{"compound": "amorphous SiO2 with 4.1 OH groups/nm²", "system": "C atom (bonded to 3 H and C; one of 4 alike) of intact adsorbed Hf(OEt)4, coverage 0.34 per nm²", "method": "HSE06 ΔSCF on r2SCAN+rVV10 geometries", "remark": "not checked against measurements; one small patch, and a learned potential made the glass; the surface is metastable, as it has a lower form; at best metastable, as a reacted form is lower", "core-level C 1s binding-energy shift (relative to C bonded to 3 H and C in gaseous Hf(OEt)4) [eV]": -0.37}
{"compound": "hydroxylated monoclinic HfO2(-111), with 2.3 terminal OH and 2.3 bridging OH per nm²", "system": "C atom (in C5CrO5; bonded to O and Cr; C-O 1.14 Å, C-Cr 1.93 Å; one of 4 alike) of the adsorbed product of the step Cr(CO)6 → Cr(CO)5* + CO, coverage 0.76 per nm²", "method": "HSE06 ΔSCF on r2SCAN+rVV10 geometries", "remark": "not checked against measurements; the product may have lower forms; less sure, as electrons probably drifted into a level that the hole pulls down", "C 1s core-level shift with respect to the C atom bound to O and Cr in gaseous Cr(CO)6 [eV]": -1.10}
{"compound": "SiO2/4H-SiC stack with (0001) and (000-1) interfaces (model 4)", "system": "C atom (bonded to 1 C at 1.52 Å and 3 Si at 1.95 Å; 1.5 Å from the defect's centre; 1.3 Å into the 4H-SiC from the interface at the Si face (0001) of 4H-SiC) at a regular C-C bond with added NH (charge +1; spin moment 1 μB; 0.1 Å into the 4H-SiC from the interface at the Si face (0001) of 4H-SiC) in a stack", "method": "r2SCAN ΔSCF on HSE06 geometries", "remark": "atoms' shifts narrowly missed their lab check; one small model of the interface; the mean of any spin-split line; a bond of the stack has broken; the named bond stays whole, and another breaks", "C 1s core-level shift relative to the mean binding energy inside defect-free 4H-SiC [eV]": 1.73}
{"compound": "clean (0001) surface of β-Si3N4", "system": "C atom (bonded to 3 H and N; C-N 1.49 Å; one of 7 alike) of intact adsorbed Sn(NMe2)4, coverage 0.67 per nm²", "method": "r2SCAN ΔSCF on r2SCAN+rVV10 geometries", "remark": "not checked against measurements; the surface is metastable, as it has a lower form", "shift in C 1s binding energy from that of C bonded to 3 H and N in tetrakis(dimethylamido)tin(IV) vapour [eV]": 0.56, "C 1s BE shift (initial-state only, vs. C bound to 3 H and N in TDMASn gas) [eV]": 1.75, "ΔEFS, final-state part of the C 1s CLS referenced to C bound to 3 H and N in gaseous Sn(N(CH3)2)4 [eV]": -1.19}